DFT results

crystal	space group	functional	ΔE to next VB (same spin) [eV]
Bi2NiSnO6	P21/c	r2SCAN+U	0.00
MnSbSe$_2$Br	Pnma	r2SCAN+rVV10	0.02
BaV$_4$O$_9$	P2/c	r2SCAN+U	0.07
Gd$_5$As$_2$O$_{10}$F	P1	r²SCAN	0.01
AmO$_2$(IO$_3$)$_2$	P2$_1$/c	r2SCAN+rVV10	0.00
CaMn$_2$Sb$_2$	P$\bar{3}$m1	r2SCAN+rVV10	0.00
Ga$_2$VCl$_8$	C2/c	r2SCAN+U+rVV10	0.03
BiMnCrO$_6$	P4$_2$nm	r2SCAN+U	0.39